Simulation summary

Na2CoSnO4 (space group P2/m), Bi substituting for Sn, 1 in 4 by DFT (PBEsol) => substitutional energy 2.12 eV
tetragonal Mg₃Y₄Ga (space group P4/mmm, #123), In-on-Mg substitution (next to 6 Mg and 8 Y), 1 in 12 by DFT (PBEsol) => substitutional energy -1.15 eV
Sr3Pt4Al4 (space group I-42m), Ge substituting for Al, 1 in 12 by MACE-MPA-0 (machine-learned potential) => substitutional energy 0.27 eV
hexagonal WSi2 (space group P6222), As substituting for W, 1 in 9 by SevenNet-0 (machine-learned potential) => substitutional energy 2.47 eV
trigonal germanium (space group P3̄m1, #164), substitutional Ir, 1 in 36 by r2SCAN meta-GGA (remark: doubtful) => substitutional energy 0.66 eV
tetragonal SnTe₃ (space group P4/mmm, #123), As-on-Sn substitution, 1 in 8 by SOGGA11 (remark: doubtful: it includes the strain energy of another functional's geometry) => substitutional energy 1.16 eV
orthorhombic B₂NP (space group Pmc2₁, #26), Te-on-P substitution, 1 in 16 by r²SCAN+SOC (remark: doubtful: the cell isn't fully relaxed) => substitutional energy 5.98 eV
Y2MnIr4Si3 (space group P-4m2), Zr substituting for Y, 1 in 8 by r2SCAN meta-GGA (remark: not the ground state) => substitutional energy 0.79 eV